Simulation summary

When the reaction Ru(EtCp)2 → C14H17Ru* + H* (by C-H scission, on the surface's metal atoms; Ru(EtCp)2 = bis(ethylcyclopentadienyl)ruthenium) at a full inhibitor layer of p-toluidine (bound by toluidine → C7H8N* + ½ H2; 5.6 per nm²), less one molecule per cell, on TiN (100), bare (lateral cell area 1.78 nm², under 10 Pa of gas) is calculated with transition-state theory on r2SCAN+rVV10 (remark: not checked against measurements; from a constrained structure, not a true saddle; the final products' energy is unknown; with estimated vibrations), the common logarithm of the net per-site reaction rate in s⁻¹ at 150 °C, competition from other reactions ignored is -41.1, the common logarithm of the net per-site reaction rate in s⁻¹ at 250 °C, competition from other reactions ignored is -33.4 and the common logarithm of the net per-site reaction rate in s⁻¹ at 350 °C, competition from other reactions ignored is -28.2.
When the reaction Hf(OiPr)4 → Hf(OiPr)3* + OiPr* (Hf(OiPr)4 = tetraisopropoxohafnium) at a full inhibitor layer of butanethiol (bound by BuSH → C4H9S* + ½ H2; 6.1 per nm²), less one molecule per cell, on clean W(110) (lateral cell area 1.48 nm², under 10 Pa of gas) is calculated with transition-state theory on rev-vdW-DF2//r2SCAN+rVV10 (remark: not checked against measurements; from a constrained structure, not a true saddle; the final products' energy is unknown; the reference layer relaxed to a lower form; with estimated vibrations), the common logarithm of the net per-site reaction rate in s⁻¹ at 150 °C, competition from other reactions ignored is -70.1, the common logarithm of the net per-site reaction rate in s⁻¹ at 250 °C, competition from other reactions ignored is -57.8 and the common logarithm of the net per-site reaction rate in s⁻¹ at 350 °C, competition from other reactions ignored is -49.5.